Computed values

monoclinic ordered Ta0.5Nb2.5Mo3Al2 in C2, #5, -1.2% biaxial strain in the (001) plane; r²SCAN (remark: doubtful); density of states within about 0.4 eV of the Fermi level 0.788 states/eV per atom
monoclinic TiNbGeSi3 in C2, #5, -0.5% uniaxial strain along [100]; SevenNet-0 (machine-learned potential); volume 15.0 Å³/atom
orthorhombic TaTi2Al6 in C222, #21, at 20 GPa; EAM (force field); volume 15.0 Å³/atom
hexagonal MoSeTe in P-6m2, #187, -3% biaxial strain in the (0001) plane; rVV10; calculated band gap 0.37 eV
rock-salt LiCl in Fm-3m, at 12 GPa; LDA; mean electron mass 0.37 m_e
antiperovskite Ca3SnO in Pm-3m; PBEsol (remark: without LO-TO splitting); top optical phonon 298 cm-1
ZrHf2Nb in Pmm2; PET-OMAD-S (machine-learned potential) (remark: without LO-TO splitting); top optical phonon 160 cm-1
tetragonal La2FeAlO6 in P4/mmm, #123; MACE-MPA-0 (machine-learned potential); volume 11.7 Å³/atom